DFT results

- amorphous Ga-Zn mixed oxide with a molar Ga-to-Zn ratio of 1:2, Zn atom (with a share of the trapped electrons; neighbours O at 1.92, 2.02 and 2.26 Å; nearest metal Ga at 2.38 Å; 4.93 Å from the defect) at an O vacancy holding one H (charge -1; as H on metal; the missing O was bonded to 1 Ga and 2 Zn; nearest metals Zn at 1.3 Å, Zn at 2.0 Å, Ga at 2.7 Å, Ga at 3.2 Å and Ga at 3.4 Å): r2SCAN (remark: not checked against measurements; a learned potential made the glass; metals trap two of the electrons, and in HSE06 such forms are almost never as stable as charge +1; without the cell's charged background, about 0.2 eV higher per unit of positive charge; with the core hole its sign may differ) initial-state Zn 1s binding-energy shift (relative to its element's mean in the defect-free film) 0.41 eV, initial-state Zn 1s binding-energy shift (relative to the same atom without the defect) 0.47 eV
- amorphous In-Zn mixed oxide with a molar In-to-Zn ratio of 1:5, Zn atom (bonded to 4 O; 2.62 Å from the defect) at interstitial H (charge +1; as a hydroxyl; nearest metals Zn at 2.4 Å, Zn at 2.4 Å, Zn at 2.6 Å, Zn at 2.6 Å and In at 2.7 Å): r2SCAN (remark: not checked against measurements; a learned potential made the glass; without the cell's charged background, about 0.2 eV higher per unit of positive charge; with the core hole its sign may differ) initial-state Zn 1s binding-energy shift (relative to its element's mean in the defect-free film) -0.13 eV, initial-state Zn 1s binding-energy shift (relative to the same atom without the defect) 0.10 eV
- amorphous 1:3:2 indium-gallium-zinc oxide, Zn atom (bonded to 3 O; to 4 O without the defect; 1.84 Å from the defect) at an O vacancy (charge 0; the missing O was bonded to 1 In and 2 Zn; nearest metals Zn at 1.8 Å, In at 1.8 Å, Zn at 1.8 Å, In at 3.4 Å and In at 3.4 Å): r2SCAN (remark: not checked against measurements; a learned potential made the glass; with the core hole its sign may differ) initial-state Zn 1s binding-energy shift (relative to its element's mean in the defect-free film) 0.55 eV, initial-state Zn 1s binding-energy shift (relative to the same atom without the defect) 0.94 eV
- amorphous Ga-Zn mixed oxide with a molar Ga-to-Zn ratio of 1:5, Zn atom (bonded to 4 O; to 3 O without the defect; 3.98 Å from the defect) at an O vacancy (charge 0; the missing O was bonded to 1 Ga and 3 Zn; nearest metals Zn at 1.6 Å, Ga at 1.6 Å, Zn at 2.4 Å, Zn at 2.4 Å and Ga at 3.2 Å): r2SCAN (remark: not checked against measurements; a learned potential made the glass; with the core hole its sign may differ) initial-state Zn 1s binding-energy shift (relative to its element's mean in the defect-free film) 0.53 eV, initial-state Zn 1s binding-energy shift (relative to the same atom without the defect) -0.15 eV